Cs3Hf6Zr4C5O10 (space group Cmcm) | r2SCAN | volumetric mass density: 7.59 g cm⁻³ | energy relative to the most stable decomposition products: 49 meV per atom | E_coh: 6.98 eV atom⁻¹ | density of states at the Fermi level: 0.13 per eV per atom
Sc4Zr9S24 (space group #12) | r²SCAN+rVV10 | cell volume per atom: 23.0 Å³/atom
TlBa2ReO6 (space group #87) | r2SCAN | cell volume per atom: 16.5 Å³/atom
LiRuAlSi (space group #216) | r2SCAN | incompressibility: 154 GPa
Ca7Cd2Se3S6 (space group #164), neutral S monovacancy (VS), S-rich | r²SCAN+rVV10 | defect formation enthalpy ΔH_f: 5.45 eV
Mg2WMoN4 (space group #187) | r2SCAN | incompressibility: 272 GPa
BeSi4O9 (space group #5) | HSE06 | computed minimum direct band gap: 7.72 eV | volumetric mass density: 2.61 g cm⁻³ | energy relative to the most stable decomposition products: 28 meV per atom
langasite-type La3Ga5HfO14 | HSE06 | computed minimum direct band gap: 5.61 eV